Computed values

* lead substituted into the Σ9 (221)[11̄0] symmetric tilt grain boundary of fcc aluminum, coverage of 1 Pb per 0.48 nm² of grain boundary, loaded in tension perpendicular to the boundary at 0 K without Poisson contraction, 80-site bicrystal supercell with a smallest lateral dimension of 5.6 Å and boundaries separated by 14 Å, strain referenced to the pristine bicrystal's length: r²SCAN (remark: not fully relaxed) maximum void radius (center to nearest nucleus) at 21% strain 3.8 Å, maximum interatomic lateral slip at 21% strain 2.5 Å